| crystal | space group | theory | result |
|---|---|---|---|
| monoclinic Mn2CrC | P21/m | r²SCAN | mean Bader basin volume V_Bader of Cr 10.5 Å³; mean Bader basin volume V_Bader of Mn 10.8 Å³; mean Bader basin volume V_Bader of C 9.9 Å³ |
| orthorhombic Ni5Hf3 | Cmcm | r²SCAN | R(450 nm) 55 %; R(550 nm) 58 %; R(633 nm) 59 %; R(650 nm) 60 % |
| C2H5N2Cl | Cmc21 | r2SCAN+rVV10 | ΔE(VB1–VB2) 0.00 eV |
| monoclinic Mo2ZnBa3O9 | C2 | r2SCAN+U | Mo–O nearest-neighbor distance 1.87 Å; Zn–O nearest-neighbor distance 2.08 Å; Ba–O nearest-neighbor distance 2.82 Å |
| tetragonal Cr2Sc2Ba3As2O5 | I4/mmm | r²SCAN | average net Bader charge per Ba atom 1.47 e; average net Bader charge per Sc atom 2.02 e; average net Bader charge per Cr atom 0.77 e; average net Bader charge per As atom -1.45 e; average net Bader charge per O atom -1.42 e |
| tetragonal Mn2KFr2F7 | I4/mmm | HSE06 | computed band gap Eg 4.69 eV |
| tetragonal Zn3CoLa4 | P4/mmm | r²SCAN | worst-axis ρ0λ 30.2 ×10⁻¹⁶ Ω m²; spin polarization of the current 10 % |
| rhombohedral AlTe | R3m | r2SCAN+rVV10 | B/G ratio 1.57; speed of longitudinal sound waves 3.37 km/s; transverse sound velocity 1.98 km/s; average sound velocity 2.19 km/s; ΘD 207 K; κ_min 0.41 W/m-K |